Calculated properties

crystal, space group, case, method, calculated band gap [eV]
Ba2Br5, Ibam, "(001) plane strained biaxially by -2.25%, remaining dimensions unchanged", HSE12s, 0.0
MgCu2Al3, P4/mmm, -, PBEsol, 0.0
SbSO3F, P2_1/m, -, GW (G0W0 from HSE06), 6.2
KSiO2H, Cmcm, keeping the KCO2H lattice, evGW0@r2SCAN, 4.4
Hf3TiSe5Te3, P3m1, -, HSE06, 0.0
B2NAs, R3m, keeping the B2NP lattice, rVV10, 0.0
Mg3ZrIr4, Im-3m, -, HSE06, 0.0
Nb2TiMo, C2/m, -, HSE06, 0.0